Calculated properties

| Crystal | System | Functional | Remark | Result |
|---|---|---|---|---|
| the aqueous cleavage of the Si-N bond of SiF2-NH in the ring SiF2NH(SiH2NH)3 (a cluster model of silicon nitride) by HF2⁻ | 3 further explicit waters, etchant at 1 mol/L, associative path | ωB97M-V/SMD//B3LYP-D4 | this method missed its lab check | Gibbs energy of the third transition state relative to the separated reactants (Si-O forms, 25 °C) 20.5 kJ/mol; Gibbs energy of the fourth intermediate relative to the separated reactants (adduct, 25 °C) 6.8 kJ/mol; Gibbs energy of the fourth transition state relative to the separated reactants (Si-N breaks and H transfer, 25 °C) 14.3 kJ/mol; Gibbs energy of the product complex relative to the separated reactants (25 °C) -67.5 kJ/mol |
| the aqueous cleavage of the Si-H bond of SiH(GeH3)2-H (a cluster model of SiGe) by water (helped by NH3) | 3 further explicit waters, etchant at 1 mol/L, associative path | ωB97M-V/SMD//B3LYP-D4 | this method missed its lab check; in ωB97M-V/SMD it lies below a neighboring minimum, so is no barrier from that side | Gibbs energy of the third transition state relative to the separated reactants (H transfer, 25 °C) 98.4 kJ/mol |
| HF-induced splitting of MoO2(OH)-OMoO2OH (MoO3 model cluster) at its Mo–O bond with H3O⁺ as co-reactant under aqueous conditions | 3 additional explicit water molecules, 1 M preassociated etchant, incoming ligand binds to the metal first | ωB97M-V/SMD//B3LYP-D4 | this method missed its lab check; no saddle was found, so a constrained structure stands in for it; includes the metal's uptake of water; the metal may hold too few waters; forms with a further bridge, which can be much lower, were left out | Gibbs energy of the third transition state relative to the separated reactants (Mo-O breaks, 25 °C) 10.6 kJ/mol |